Computed values

r²SCAN+U+rVV10 predicts that MnTiI4 (P-3m1) has a maximum local magnetic moment of 4.63 Bohr magnetons, a magnetisation μ0M of 0.00 T and a magnetic energy difference ΔE = E_other − EFM (lowest-energy other order) of -4 meV per magnetic atom.
r²SCAN predicts that LuMn6Ga2Sn4 (P6/mmm, hexagonal) has a maximum local magnetic moment of 3.54 Bohr magnetons, a magnetisation μ0M of 0.00 T, a spin polarization ratio at the Fermi energy (absolute value) of 0.0 % and a magnetic energy difference ΔE = E_other − EFM (lowest-energy other order) of -5 meV per magnetic atom.
In the lab, Rb2Ag2GeSe4 (orthorhombic) shows a band gap of 1.83 eV. r²SCAN+rVV10 predicts that Rb2Ag2GeSe4 (Ibam, orthorhombic) has a calculated electronic band gap of 1.5 eV.
r²SCAN+rVV10 gives perovskite sodium antimonate an E_f of -1.8 eV/atom.
PBE gives Ta2Ge (Pnma, orthorhombic) a magnetization M of 0.0 Bohr magnetons per atom.
r²SCAN+rVV10 predicts that BOCl (Pca2_1, orthorhombic) (NSP calculation) has an atomic volume of 12 Å^3/atom.
HSE06 gives Li3MgCuN2 (Imma) an atomic volume of 11 Å^3/atom.
HSE06 predicts that CuMgVO4 (Cmcm, orthorhombic) has a calculated electronic band gap of 2.6 eV.
r²SCAN gives Fe5B (Cmcm, orthorhombic) a magnetization M of 2.1 Bohr magnetons per atom.
r²SCAN predicts that CsSm2CuSe4 (Cmcm, orthorhombic) has a density ρ of 5.93 g/cc and a formation energy ΔEcp relative to the most competing phases of -18 meV atom⁻¹.
In experiments on ZnAl2O4 (Fd-3m), the shear modulus is 95.1 GPa (gahnite, Voigt-Reuss-Hill average, Brillouin scattering) and the Young's modulus is 230 GPa (ceramic). r²SCAN predicts that zinc aluminate spinel has a G of 110 GPa and an elastic modulus of 281 GPa.
r²SCAN+rVV10 gives NaCoS2 (Pna2_1, orthorhombic) a magnetization M of 0.0 Bohr magnetons per atom.
r²SCAN+rVV10 predicts that VBr3 (P-31m) has a maximum local magnetic moment of 1.82 Bohr magnetons and a magnetisation μ0M of 0.00 T.
r²SCAN+U predicts that Sr2MnGaO5 (Ima2) has a density ρ of 5.25 g/cc and a formation energy ΔEcp relative to the most competing phases of -7 meV atom⁻¹.
HSE06 predicts that NaLi3(SO4)2 (C2, monoclinic) has an atomic volume of 11 Å^3/atom.
Experimentally, ZnPdF6 (R-3) has a density of 4.9 g/cm³ (LiSbF6 type, X-ray). r²SCAN+rVV10 gives ZnPdF6 (R-3, rhombohedral) a density ρ of 5.08 g/cc, a formation energy ΔEcp relative to the most competing phases of -80 meV atom⁻¹ and a cohesive energy of 3.36 eV/atom.
r²SCAN gives Ni5Be3 (P4/mmm, tetragonal) a density ρ of 7.30 g/cc, a formation energy ΔEcp relative to the most competing phases of 21 meV atom⁻¹, a cohesive energy of 4.66 eV/atom and a total density of states (TDOS) at EF of 0.76 per eV per atom.
r²SCAN+U predicts that Ni3MnO5 (C2/m, monoclinic) has an atomic volume of 10 Å^3/atom.
PBE predicts that BaMg2Ag (Cmcm, orthorhombic) has a density ρ of 4.13 g/cc, a formation energy ΔEcp relative to the most competing phases of -23 meV atom⁻¹, a cohesive energy of 2.06 eV/atom and a total density of states (TDOS) at EF of 0.60 per eV per atom.
r²SCAN gives Mg3AlN3 (R3m, rhombohedral) a magnetization M of 0.0 Bohr magnetons per atom.
r²SCAN+rVV10 gives Al3H9S2O15 (R3m) a magnetization M of 0.0 Bohr magnetons per atom.
PBE predicts that D03 TbMg3 has a B0 of 41 GPa.
r²SCAN predicts that SiNBr (Pca2_1, orthorhombic) has an E_f of -1.1 eV/atom.
r²SCAN+rVV10 gives K2Al2Ti3O10 (C2/m, monoclinic) an E_f of -3.1 eV/atom.